First-principles data

| formula | system | functional | remark | Ir 4f7/2 binding energy (referenced to the Fermi level, calibrated to one measured line) [eV] | Ir 4f7/2 core-level shift with respect to the substrate line [eV] |
|---|---|---|---|---|---|
| bare Ir(111) | surface Ir atom (bonded to 9 Ir, and to N of the adsorbate; 0.1 Å above the adsorbate-free surface's top heavy atom) beside reacted SiH2(NHtBu)2 (split into C8H20N2Si (on Ir) and 2 × H (on Ir)), coverage 0.63 per nm² | RPBE ΔSCF on r2SCAN+rVV10 geometries | its lab check passed, but had no case like this; other products may be lower | 60.62 | -0.18 |